Computed values

Compound	Theory	Remark	Segregation energy from its most stable site in bulk Mo (negative if bound) [eV]
B diffusion along the Σ3 (112)[1-10] symmetric tilt grain boundary in bcc Mo	RPBE	the same calculation in r2SCAN missed its lab check	-1.21